* CaLaAuZn (space group F-43m): GGA-PBEsol lattice constant a 7.306 Å, density ρ 7.517 g/cm3, average nearest-neighbor distance ⟨dNN⟩ 3.164 Å
* NbIr4Al (space group F-43m): PBEsol+DMFT calculated Eg 0.00 eV
* Cr5AlSi4 (space group P4/mmm): OFR2 net magnetization 0.97 μ_B/atom
* Hf2VS6 (space group R-3), at 3 gigapascals: rev-vdW-DF2 average volume per atom 19.0 A^3/atom
* Ba2LaSbO6 (space group Fm-3m): r2SCAN0 calculated Eg 7.08 eV
* BiAsSe3 (space group P2_1/m): evGW@r2SCAN calculated Eg (direct) 1.152 eV
* NiAgPd2In2 (space group P3m1), +1% equibiaxial strain in (11-20): r²SCAN average volume per atom 16.4 A^3/atom
* ordered Sn2.5Si1.5Pb (space group Imm2): r²SCAN N(E) within ~0.2 eV of EF 0.150 states/eV per atom